Computed values

At the r2SCAN, static, by perturbation theory level, cubic SrLuTcH6 [F-43m] shows a powder-averaged static SHG coefficient of 18.07 pm/V and a largest zero-frequency second-harmonic coefficient d for co-polarized fields of 24.69 pm/V.
According to r2SCAN, static, by perturbation theory, hexagonal Li2TiH6 [P-62m] has a powder-averaged static SHG coefficient of 2.36 pm/V and a largest zero-frequency second-harmonic coefficient d for co-polarized fields of 3.42 pm/V.
At the r2SCAN, static, by perturbation theory level, monoclinic cesium tetrafluoroarsenite (CsAsF4) [P21] shows a powder-averaged static SHG coefficient of 1.04 pm/V and a largest zero-frequency second-harmonic coefficient d for co-polarized fields of 1.76 pm/V.
At the r2SCAN, static, by perturbation theory level, orthorhombic Li2CaTiO4 [Pmn21] shows a powder-averaged static SHG coefficient of 2.39 pm/V and a largest zero-frequency second-harmonic coefficient d for co-polarized fields of 3.38 pm/V.
According to r2SCAN, static, by perturbation theory, BaZnH4 [F-43m] has a powder-averaged static SHG coefficient of 1.79 pm/V and a largest zero-frequency second-harmonic coefficient d for co-polarized fields of 2.44 pm/V.
According to r2SCAN, static, by perturbation theory, rhombohedral KSb(BF4)F3 [R3m] has a powder-averaged static SHG coefficient of 0.60 pm/V and a largest zero-frequency second-harmonic coefficient d for co-polarized fields of 1.23 pm/V.
According to r2SCAN, static, by perturbation theory, Pb2(BO3)I [P321] has a powder-averaged static SHG coefficient of 3.09 pm/V and a largest zero-frequency second-harmonic coefficient d for co-polarized fields of 4.48 pm/V.
At the r2SCAN, static, by perturbation theory level, hexagonal lead chloride fluoride (PbClF) [P-6m2] shows a powder-averaged static SHG coefficient of 5.29 pm/V and a largest zero-frequency second-harmonic coefficient d for co-polarized fields of 7.66 pm/V.
At the r2SCAN, static, by perturbation theory level, CdBe3Te4 [I-42m] shows a powder-averaged static SHG coefficient of 16.11 pm/V and a largest zero-frequency second-harmonic coefficient d for co-polarized fields of 22.01 pm/V.
According to r2SCAN, static, by perturbation theory, orthorhombic SnIF [Ama2] has a powder-averaged static SHG coefficient of 26.71 pm/V and a largest zero-frequency second-harmonic coefficient d for co-polarized fields of 53.75 pm/V.
According to r2SCAN, static, by perturbation theory, triclinic NaIO3·H2O [P1] has a powder-averaged static SHG coefficient of 7.23 pm/V and a largest zero-frequency second-harmonic coefficient d for co-polarized fields of 13.69 pm/V.
At the r2SCAN, static, by perturbation theory level, YAB (YAl3(BO3)4) [R32] shows a powder-averaged static SHG coefficient of 1.27 pm/V and a largest zero-frequency second-harmonic coefficient d for co-polarized fields of 1.84 pm/V.
According to r2SCAN, static, by perturbation theory, hexagonal yttrium fluoride carbonate (Y(CO3)F) [P-62c] has a powder-averaged static SHG coefficient of 0.51 pm/V and a largest zero-frequency second-harmonic coefficient d for co-polarized fields of 0.74 pm/V.
At the r2SCAN, static, by perturbation theory level, chalcopyrite lithium gallium ditelluride [I-42d] shows a powder-averaged static SHG coefficient of 42.80 pm/V and a largest zero-frequency second-harmonic coefficient d for co-polarized fields of 58.48 pm/V.
At the r2SCAN, static, by perturbation theory level, Na2BeTiO4 [I-4] shows a powder-averaged static SHG coefficient of 3.65 pm/V and a largest zero-frequency second-harmonic coefficient d for co-polarized fields of 4.99 pm/V.
According to r2SCAN, static, by perturbation theory, trigonal LiCdBS3 [P31] has a powder-averaged static SHG coefficient of 13.59 pm/V and a largest zero-frequency second-harmonic coefficient d for co-polarized fields of 18.96 pm/V.